Within r2SCAN+rVV10, a C atom (in C4H8O; bonded to H, O and C, and to Si of the surface) of reacted butanal (inserted into a surface Si-Si bond) on (2×1)-reconstructed Si(100) surface with each dimer atom capped by one Cl (coverage 0.85 per nm²) (remark: other products may be lower) is found to have a d_C-H of 1.10 Å, a d_C-O of 1.44 Å, a C–C bond length of 1.51 Å, an adsorbate–substrate bond distance d(C–Si) of 1.89 Å and a height h above the top non-H atom of the adsorbate-free slab of -0.5 Å.

A C atom (in C12H33N4Zr; bonded to 3 H and C; C-C 1.51 Å) of reacted Zr(NEtMe)4 (turned into C12H33N4Zr (with H from the slab, on O)) on α-quartz SiO2(0001) with a geminal silanol density of 9.7 nm⁻² (coverage 0.70 per nm²) was studied in r2SCAN+rVV10 (remark: other products may be lower), where its d_C-H equals 1.09 Å and its height h above the top non-H atom of the adsorbate-free slab equals 3.5 Å.

A C atom (bonded to H and 2 O) of intact adsorbed HCOOH on amorphous HfO2 with a surface OH density of 6.7 nm⁻² (coverage 0.84 per nm²) was studied in r2SCAN+rVV10 (remark: one small patch, and a learned potential made the glass; at best metastable, as a reacted form is lower), where its d_C-H equals 1.10 Å, its d_min(C–O) equals 1.23 Å, its longest C–O bond length equals 1.29 Å and its height h above the top non-H atom of the adsorbate-free slab equals -0.6 Å.

A C atom (bonded to H, 2 C and Mg; C-C 1.39 to 1.44 Å, C-Mg 2.40 Å) of intact adsorbed MgCp2 on 0.5 ML O(3-fold hollow)/Mo(110)-(2×1) (coverage 0.89 per nm²) was studied in r2SCAN+rVV10 (remark: partly dissociated, with a bond stretched by over 18%), where its d_C-H equals 1.08 Å and its height h above the top non-H atom of the adsorbate-free slab equals 2.7 Å.

Within r2SCAN+rVV10, a C atom (bonded to H and 2 N) of intact adsorbed imidazole on amorphous Al2O3 with a surface OH density of 7.2 nm⁻² (coverage 0.90 per nm²) (remark: one small patch, and a learned potential made the glass; the surface is metastable, as it has a lower form) is found to have a d_C-H of 1.08 Å, a d_min(C–N) of 1.32 Å, a longest C–N bond length of 1.35 Å and a height h above the top non-H atom of the adsorbate-free slab of 0.5 Å.

Within r2SCAN+rVV10, a C atom (bonded to H and 2 C, and to Ni of the surface) of intact adsorbed hexafluoroacetylacetone (enol) on clean NiAl(110) surface (coverage 1.08 per nm²) is found to have a d_C-H of 1.09 Å, a minimum bond distance r_min(C–C) of 1.43 Å, a largest bond length d(C–C) of 1.48 Å, an adsorbate–substrate bond distance d(C–Ni) of 2.07 Å and a height h above the top non-H atom of the adsorbate-free slab of 1.9 Å.

Within r2SCAN+rVV10, a C atom (in C10H10Hf; bonded to H, 2 C and Hf; one of 7 alike) of reacted HfCp2Me2 (split into C10H10Hf (on W) and 2 × CH3 (on W)) on pristine W(110) (coverage 0.88 per nm²) (remark: other products may be lower) is found to have a d_C-H of 1.08 Å, a minimum bond distance r_min(C–C) of 1.41 Å, a largest bond length d(C–C) of 1.42 Å, a d_C-Hf of 2.49 Å and a height h above the top non-H atom of the adsorbate-free slab of 3.6 Å.

A C atom (in C2H5; bonded to 2 H and C, and to In of the surface) of reacted ZnEt2 (split into C2H5Zn (on O) and C2H5 (on In)) on bare amorphous InGaZnO4 (coverage 0.86 per nm²) was studied in r2SCAN+rVV10 (remark: one small patch, and a learned potential made the glass; other products may be lower), where its d_C-H equals 1.09 Å, its C–C bond length equals 1.53 Å, its adsorbate–substrate bond distance d(C–In) equals 2.16 Å and its height h above the top non-H atom of the adsorbate-free slab equals 1.0 Å.

A C atom (bonded to H, 2 C and Ru; one of 7 alike) of intact adsorbed Ru(EtCp)2 on clean m-ZrO2(-111) (coverage 0.75 per nm²) was studied in r2SCAN+rVV10, where its d_C-H equals 1.08 Å, its C–C bond length equals 1.43 Å, its d_C-Ru equals 2.18 Å and its height h above the top non-H atom of the adsorbate-free slab equals 5.7 Å.

A C atom (in CH3In; bonded to 3 H and In) of reacted InMe3 (split into CH3In (on Ru) and 2 × CH3 (on Ru)) on pristine Ru(0001) (coverage 0.99 per nm²) was studied in r2SCAN+rVV10 (remark: other products may be lower), where its d_C-H equals 1.09 Å, its d_C-In equals 2.15 Å and its height h above the top non-H atom of the adsorbate-free slab equals 4.4 Å.